Simulation summary

- vapor-phase conversion of CuCl and GeH$_{4}$ into CuH and GeH$_{3}$Cl by exchange of ligands: ωB97M-V//ωB97X-D3(BJ) (remark: not checked against measurements) H(products) − H(reactants) at 298 K 54.8 kJ mol⁻¹, ΔG$_{rxn}$ (100 °C, 1 bar) 52.7 kJ mol⁻¹, ΔG$_{rxn}$ (200 °C, 1 bar) 52.1 kJ mol⁻¹, ΔG$_{rxn}$ (300 °C, 1 bar) 51.3 kJ mol⁻¹, ΔG$_{rxn}$ (400 °C, 1 bar) 50.5 kJ mol⁻¹
- gas-phase protolysis Mo((CH3)3CN)2Cl2 + HI → Mo((CH3)3CN)2ClI + HCl: PW6B95-D3(BJ)//ωB97X-D3(BJ) (remark: the same calculation in ωB97M-V missed its lab check on transition metals' reaction enthalpies) H(products) − H(reactants) at 298 K -9.3 kJ mol⁻¹
- the gas-phase protolysis Co(tmeda)Cl2 + (CH3)2NNH2 → Co(CH3N(CH3)NH)(tmeda)Cl + HCl, tmeda: tetramethylethylenediamine: PBE0-D3(BJ)//ωB97X-D3(BJ) (remark: the same calculation in ωB97M-V missed its lab check on transition metals' reaction enthalpies) H(products) − H(reactants) at 298 K 115.4 kJ mol⁻¹
- gas-phase abstraction MoCp2Cl2 + SiH3 → MoCp2Cl + SiH3Cl: PBE0-D3(BJ)//ωB97X-D3(BJ) (remark: the same calculation in ωB97M-V missed its lab check on transition metals' reaction enthalpies) H(products) − H(reactants) at 298 K -163.8 kJ mol⁻¹
- gas-phase abstraction Si(CH3)3(N(CH3)2) + Cl → Si(CH3)3(N(CH2)(CH3)) + HCl: CCSD(T)//ωB97X-D3(BJ) H(products) − H(reactants) at 298 K -47.7 kJ mol⁻¹
- reaction Cu(acac) + SiH$_{2}$Cl$_{2}$ → Cu(SiH$_{2}$Cl)(acac)Cl in the gas phase, acac: acetylacetonate: r2SCAN-D4//ωB97X-D3(BJ) (remark: the same calculation in ωB97M-V missed its lab check on transition metals' reaction enthalpies; a species has a lower, rearranged form; a species is a high-lying triplet, not what would really form) H(products) − H(reactants) at 298 K 63.1 kJ mol⁻¹
- vapor-phase conversion of CuI and SiH$_{2}$Cl$_{2}$ into CuH and SiHCl$_{2}$I by exchange of ligands: r2SCAN-D4//ωB97X-D3(BJ) (remark: not checked against measurements) H(products) − H(reactants) at 298 K 77.0 kJ mol⁻¹
- vapor-phase conversion of HfH$_{2}$Cl$_{2}$ and AlH$_{3}$ into HfH$_{3}$Cl and AlH$_{2}$Cl by exchange of ligands: PBE0-D3(BJ)//ωB97X-D3(BJ) (remark: not checked against measurements) H(products) − H(reactants) at 298 K 56.5 kJ mol⁻¹
- the gas-phase ligand exchange WOF4 + Al(C2H5)3 → WO(C2H5)F3 + Al(C2H5)2F: r2SCAN-D4//ωB97X-D3(BJ) (remark: not checked against measurements) H(products) − H(reactants) at 298 K -70.4 kJ mol⁻¹
- the gas-phase ligand exchange HfH2Cl2 + BH3 → HfH3Cl + BH2Cl: PW6B95-D3(BJ)//ωB97X-D3(BJ) (remark: not checked against measurements) H(products) − H(reactants) at 298 K 118.6 kJ mol⁻¹
- gas-phase addition Mo((CH3)3CN)2Cl2 + SiH4 → MoH(SiH3NC(CH3)3)((CH3)3CN)Cl2: r2SCAN-D4//ωB97X-D3(BJ) (remark: not checked against measurements) H(products) − H(reactants) at 298 K -13.0 kJ mol⁻¹
- gas-phase conversion of MoCl$_{3}$F$_{2}$ to MoCl$_{2}$F$_{3}$ via protonolysis by HF with release of HCl: CCSD(T)//ωB97X-D3(BJ) (remark: the same calculation in ωB97M-V missed its lab check on transition metals' reaction enthalpies) H(products) − H(reactants) at 298 K 1.6 kJ mol⁻¹
- vapor-phase conversion of TaH$_{2}$Br$_{3}$ and SiH$_{4}$ into TaH$_{3}$Br$_{2}$ and SiH$_{3}$Br by exchange of ligands: CCSD(T)//ωB97X-D3(BJ) (remark: not checked against measurements) H(products) − H(reactants) at 298 K 70.7 kJ mol⁻¹
- gas-phase reaction Rh(hfac)(CO)$_{2}$ + HI → RhI(CO)$_{2}$ + Hhfac, Hhfac: hexafluoroacetylacetone (enol), hfac: hexafluoroacetylacetonate: ωB97M-V//ωB97X-D3(BJ) (remark: this method missed its lab check on transition metals' reaction enthalpies) H(products) − H(reactants) at 298 K 57.8 kJ mol⁻¹, ΔG$_{rxn}$ (100 °C, 1 bar) 36.7 kJ mol⁻¹, ΔG$_{rxn}$ (200 °C, 1 bar) 30.8 kJ mol⁻¹, ΔG$_{rxn}$ (300 °C, 1 bar) 25.1 kJ mol⁻¹, ΔG$_{rxn}$ (400 °C, 1 bar) 19.4 kJ mol⁻¹
- the gas-phase ligand exchange Hf(N(CH3)2)3Cp + AlCl3 → Hf(N(CH3)2)2CpCl + Al(N(CH3)2)Cl2: r2SCAN-D4//ωB97X-D3(BJ) (remark: not checked against measurements) H(products) − H(reactants) at 298 K -64.3 kJ mol⁻¹
- the gas-phase protolysis GaF3 + CH3SH → Ga(CH3S)F2 + HF: ωB97M-V//ωB97X-D3(BJ) H(products) − H(reactants) at 298 K -16.6 kJ mol⁻¹, ΔG$_{rxn}$ (100 °C, 1 bar) -13.6 kJ mol⁻¹, ΔG$_{rxn}$ (200 °C, 1 bar) -12.2 kJ mol⁻¹, ΔG$_{rxn}$ (300 °C, 1 bar) -10.9 kJ mol⁻¹, ΔG$_{rxn}$ (400 °C, 1 bar) -9.5 kJ mol⁻¹